Simulation summary

transition-state theory on r²SCAN+rVV10 gives the reaction Ta(NMe2)5 → C10H29N5Ta* + H* (by C-H scission; Ta(NMe2)5 = pentakis(dimethylamido)tantalum) at a full inhibitor layer of acetylacetone (enol) (bound by Hacac → C5H7O2* + ½ H2; 2.5 per nm²), less one molecule per cell, on bare Ru(0001) slab (1.57 nm² supercell, gas pressure 10 Pa) (remark: not checked against measurements; a product has no bond to the surface, and might desorb; assumes that the H is carried off; with estimated vibrations) a log10 of the net rate per site in s⁻¹, ignoring competing reactions (150 °C) of 0.0, a log10 of the net rate per site in s⁻¹, ignoring competing reactions (250 °C) of -1.2 and a log10 of the net rate per site in s⁻¹, ignoring competing reactions (350 °C) of -2.0.
r²SCAN+rVV10 gives the reaction O-H* + HfCl4 → O-HfCl3* + HCl (first ligand exchange) on hydroxylated α-Al2O3(0001), with 5.1 terminal OH and 5.1 bridging OH per nm² (periodic cell with a 1.37 nm² cross section) (remark: this method missed its lab check on barriers; a higher saddle may lie on the way) a transition-state energy (relative to the separated reactants) of -0.62 eV and a reverse barrier (from the adsorbed products) of 0.21 eV.
r²SCAN+rVV10 gives the reaction BuSH → SBu* + H* (by S-H scission; BuSH = butanethiol) on bare Si-Co-Si-terminated CoSi2(111) surface (lateral cell area: 1.10 nm²) a S-H distance at the transition state (a bond that the reaction breaks) of 1.59 Å, a lower bound on the transition state's imaginary frequency of 818 cm-1 and a zero-point correction to the transition-state energy (relative to the separated reactants) of -0.10 eV.
a collision-limit estimate on PBE0-D3(BJ) gives the gas-phase reaction SePh2 → SePh + Ph (remark: not checked against measurements) a log10 of an upper bound on the high-pressure rate constant in s⁻¹ (200 °C) of -13.9, a log10 of an upper bound on the high-pressure rate constant in s⁻¹ (300 °C) of -8.1 and a log10 of an upper bound on the high-pressure rate constant in s⁻¹ (400 °C) of -4.0.
B3LYP-D4/C-PCM with 12 explicit outer waters gives aqueous-phase [Fe(C6H5O3)(H2O)4]2+ (octahedral, sextet, ligand bound by 1 carbonyl O and 1 phenolic O; ligand, in any protonation state: maltolate) a mean bond length from Fe to the ligand's phenolic O of 1.984 Å, a mean bond length from Fe to the ligand's carbonyl O of 2.076 Å, a mean bond length from Fe to water of 2.056 Å, a number of hydrogen bonds donated to the outer waters of 8 and a number of hydrogen bonds accepted from the outer waters of 3.
transition-state theory on HSE06-D3(BJ)//r²SCAN+rVV10 predicts that the reaction O-ZrCl3* + H → O-ZrCl2* + HCl (ligand's removal by a hydrogen atom; following O-H* + ZrCl4 → O-ZrCl3* + HCl; the grafted Zr is bonded to one O and one OH of the surface) on α-cristobalite SiO2(101) with 4.9 single silanols per nm² (1.63 nm² cell) (remark: not checked against measurements; the products lie above the transition state) has a log10 of the rate of crossing the barrier in s⁻¹ (from the gas at 1 Torr, per free site, 100 °C) of 1.4, a log10 of the rate of crossing the barrier in s⁻¹ (from the gas at 1 Torr, per free site, 200 °C) of 2.3, a log10 of the rate of crossing the barrier in s⁻¹ (from the gas at 1 Torr, per free site, 300 °C) of 2.9 and a log10 of the rate of crossing the barrier in s⁻¹ (from the gas at 1 Torr, per free site, 400 °C) of 3.3.
PBE0-D3(BJ)/SMD//B3LYP-D4 gives the aqueous oxidation of the Si-Si bond of Si(OH)3-SiH2BH3⁻ (a cluster model of boron-doped silicon) by H2O2 (extra explicit H2O: 3, etchant: 1 mol/L, reaction type: multistep oxidation) (remark: this method missed its lab check; the change with temperature is unreliable; a lower path may exist) a log10 of the Eyring rate per bond in s⁻¹ (80 °C, 1 mol/L of etchant) of -5.1.
DFT (LDA) predicts that the 8-formula-unit anatase TiO2 cell containing 2 substitutional Al_Ti and 2 interstitial Li_i (energetically most favorable arrangement found, stress-free (P-4m2), referred to the ideal anatase cell with a ≤ b) (remark: not checked against measurements) has a lattice constant a of 3.752 Å, a lattice constant b of 3.752 Å, a lattice constant c of 9.279 Å and a volume per formula unit of 32.66 Å³.
rev-vdW-DF2//PBE0-D3(BJ) gives the gas-phase reaction WOI3 → WOI2 + I (remark: not checked against measurements) a reaction enthalpy at 298 K of 260.8 kJ/mol.
DFT-r2SCAN gives a Si₂Ge≡Ge• centre near the SiO2/relaxed Si0.5Ge0.5(001) interface (0.9 angstroms inside the Si0.5Ge0.5 from interface 1) (remark: one site in one model; the same calculation in HSE06 failed its lab check on Si and SiC) a transition level above valence band of Si0.5Ge0.5 (0/-1) of 0.09 eV.
r²SCAN with semicore states gives an O atom (bonded to 4 In at 2.12 to 2.27 Å) in non-crystalline In2O3 (quenched, defect-free, sample ID 1) (remark: such values missed their lab check; a learned potential made the glass) a quadrupole coupling C_Q of ¹⁷O of 2.44 MHz.
LAK on r²SCAN geometries gives an In atom (neighbours O at 2.16, 2.19, 2.19 and 2.29 Å; H at 1.72 Å; nearest metal Ga at 2.93 Å; 1.72 Å from the defect) at an O vacancy holding one H (charge -1; as H on metal; the missing O was bonded to 3 In; nearest metals In at 1.6 Å, In at 1.9 Å, In at 2.1 Å, Zn at 3.0 Å and Zn at 3.3 Å) in amorphous InGaZnO4 with a low mass density of 4.75 g cm⁻³ (remark: such values missed their lab check, which had only other elements; a learned potential made the glass; it may ionize in a larger cell; metals trap two of the electrons, and in HSE06 such forms are almost never as stable as charge +1; the sign means little, as η is near 1) a quadrupole coupling C_Q of ¹¹⁵In of -412 MHz and a field-gradient asymmetry η of 0.93.
scalar-relativistic ωB97M-V predicts that an isolated pair of neutral V and Zn atoms (lowest electronic state found, classical scattering by the repulsive part of the potential, by centre-of-mass energy) (remark: not checked against measurements) has a momentum-transfer cross section (at 100 eV) of 3.46 Å², a momentum-transfer cross section (at 300 eV) of 2.05 Å², a momentum-transfer cross section (at 1000 eV) of 1.06 Å² and a momentum-transfer cross section (at 3000 eV) of 0.554 Å².
DD-RSH-CAM predicts that Cl on Se's site in cristobalite-like GeSe2 (I-42d) (remark: a charge may not be stable; this method missed its lab check) has a transition level above valence band (+1/0) of 1.60 eV, a transition level below conduction band (+1/0) of 1.27 eV, a transition level above valence band (0/-1) of 1.61 eV and a transition level below conduction band (0/-1) of 1.26 eV.
PBEsol on rescaled r²SCAN geometries gives a freestanding (0001) thin film (t = 1.11 nm) of molybdenum phosphide (MoP) (P-6m2) (thickness 7 atomic layers, two P-terminated surfaces, T = 300 K, I ∥ [11-20]) (remark: not checked against measurements) a ballistic conductance per width (Fermi level shifted by -0.2 eV) of 8.47 G₀/nm, a ballistic conductance per width (Fermi level shifted by -0.1 eV) of 4.91 G₀/nm, a ballistic conductance per width (Fermi level shifted by +0.1 eV) of 6.30 G₀/nm and a ballistic conductance per width (Fermi level shifted by +0.2 eV) of 8.89 G₀/nm.
r²SCAN-D4//ωB97X-D3(BJ) gives the gas-phase dissociative electron attachment e⁻ + 1,3-C4F6 → CF2CFCCF2⁻ + F (parent molecule: hexafluoro-1,3-butadiene) (remark: not checked against measurements) a thermochemical threshold energy at 0 K of 2.31 eV.